Simulation summary

Formula  Case  Functional  Remark  Result
Ti(NMe2)4 adsorbed on Ru(0001), with a quarter layer of O in hcp hollows (2×2)  coverage 0.99 per nm², intact  vdW-DF2  -  shortest bond length between an Ti atom of the adsorbate and an O atom of the surface 2.02 Å
TiCl<sub>4</sub> on the TiN(111) surface passivated by 1 ML of oxygen in the next nitrogen lattice sites, a third of it O-H groups and the rest bare O  intact molecule, surface coverage 1.08 nm^-2  r2SCAN+rVV10  an idealized termination  shortest bond length between an Ti atom of the adsorbate and an O atom of the surface 1.90 Å; shortest H-bond distance r(H···Cl), surface O-H donor 1.99 Å; largest change in titanium-chlorine bond length on adsorption 0.149 Å
TiCl4 adsorbed on W(110), with half a layer of O in threefold hollows (2×1)  coverage 0.88 per nm², intact  rev-vdW-DF2  partly dissociated, with a bond stretched by over 18%; at best metastable, as a reacted form is lower in r2SCAN+rVV10  shortest bond length between an Ti atom of the adsorbate and an O atom of the surface 2.07 Å
Ti(OMe)4 adsorbed on Ir(111), with a quarter layer of O in fcc hollows (2×2)  intact molecule, surface coverage 0.98 nm^-2  rev-vdW-DF2  a bond of the surface opens  shortest bond length between an Ti atom of the adsorbate and an O atom of the surface 1.77 Å
TiBr<sub>4</sub> on amorphous Al<sub>2</sub>O<sub>3</sub> with 7.2 OH/nm²  intact molecule, surface coverage 0.90 nm^-2  r2SCAN+rVV10  partly dissociated, with a bond stretched by over 18%; one small patch, and a learned potential made the glass; the surface is metastable, as it has a lower form; a bond of the surface opens  shortest bond length between an Ti atom of the adsorbate and an O atom of the surface 1.98 Å; shortest H-bond distance r(H···Br), surface O-H donor 2.17 Å; largest change in bromine-titanium bond length on adsorption 0.533 Å